First-principles data

## gallium mononitride, defect pair of zinc substituting for gallium and zinc substituting for gallium, charge -1, spin 1/2, about Cs symmetry, nucleus: Ga with 4 N at 1.93 to 1.96 Å, 4.91 Å from the atom with the most spin, mean of 2 alike
HSE06 results
⁶⁹Ga quadrupole coupling constant: -5.48 MHz
electric field gradient asymmetry parameter: 0.38
Voronoi atomic spin population ρ: 0.003 electrons
p-orbital spin population in the atom's PAW sphere: 0.002 electrons
d-orbital spin population in the atom's PAW sphere: 0.003 electrons

## monoclinic gallium sesquioxide, defect pair of beryllium substituting for gallium and beryllium substituting for gallium, charge -1, spin 1/2, on the Ga site with 4 O at a mean 1.84 Å and the Ga site with 4 O at a mean 1.84 Å, about Cs symmetry, nucleus: Ga with 4 O at 1.83 to 1.87 Å, 3.45 Å from the atom with the most spin, mean of 2 alike
r²SCAN on HSE06 geometries results
⁶⁹Ga quadrupole coupling constant: 18.1 MHz
Voronoi atomic spin population ρ: -0.001 electrons